gaseous nitrous oxide (N2O), N atom (bonded to N), molecule in vacuo
functional: RPBE ΔSCF on r2SCAN+rVV10 geometries
N 1s core-electron binding energy (CEBE) relative to vacuum after calibration to a single measured line: 408.27 eV
ΔBE(N 1s) vs. gas-phase NH$_3$ (reference N bonded to 3 H): 2.75 eV